Crystal  Symmetry  System  Functional  Remark  Result
Ba3Lu4O9  R32  -  r2SCAN with independent particles and HSE06's gap  -  Abbe no. 37.9; polarization anisotropy of the absorption onset 0.15 eV; ε$_{∞}$ (IPA) 3.84; theoretical maximum solar cell efficiency for a film 500 nm thick 0.0 %; α at λ = 589 nm 0.00 per μm
BeAlSiO$_{3}$N  P2$_{1}$/m  -  DD-r2SCANH  -  calculated VBM–CBM gap 8.18 eV
alpha-vanadium oxysulfate  -  temperature: 300  HSE06 hybrid DFT  -  four-phonon scattering rate normalized to the total rate for heat-carrying phonons at room temperature (BTE at the HSE06 level) 15.6 %; phonon mean free path at 50% cumulative lattice thermal conductivity at room temperature (BTE, HSE06) 29.2 nm
double perovskite LiSm$_{2}$IrO$_{6}$  -  -  r2SCAN meta-GGA  -  formation energy -2.57 eV/atom
Ca$_{3}$YO$_{4}$  I4/mmm  wavelength: 633, thickness: 10  PBEsol, from the optical spectrum  -  plasma frequency ω$_{p}$ of the free electrons 4.18 eV
PmCu2BS4  Ama2  -  HSE06 hybrid DFT  4f levels left out  calculated minimum vertical gap between the valence and conduction bands 1.69 eV
Ti$_{2}$VWC$_{4}$  P2/m  -  r2SCAN meta-GGA  -  mass density 7.98 g/cm3; E$_{compound}$ − E$_{competing}$ phases 60 meV/atom; cohesive energy per atom 7.21 eV/atom; DOS at E$_{F}$ 0.40 per eV per atom
TlIn$_{3}$P$_{4}$  P-43m  temperature: 300, mass of: Tl, mass: 114.8  Boltzmann equation in r2SCAN+rVV10, with Tl's mass set to 114.8  -  r2SCAN Boltzmann-transport lattice thermal conductivity κ$_{lat}$ at room temperature, averaged over x, y and z, with the mass of one element artificially changed 33.91 W/(m K); maximum directional κ$_{L}$ at room temperature from the r2SCAN phonon Boltzmann transport equation with one element's mass modified 33.91 W/(m K); lattice thermal conductivity along the least conductive direction at room temperature (BTE, r2SCAN, one element's atomic mass modified) 33.91 W/(m K); lattice thermal conductivity anisotropy κ$_{max}$/κ$_{min}$ at room temperature with one element's mass changed (BTE, r2SCAN) 1.00; mean phonon thermal conductivity of the isotopically pure crystal at room temperature from the Boltzmann transport equation in r2SCAN, with the mass of one element altered 34.10 W/(m K); mean relative phonon linewidth at room temperature (BTE, r2SCAN, one element's mass changed) 0.32 %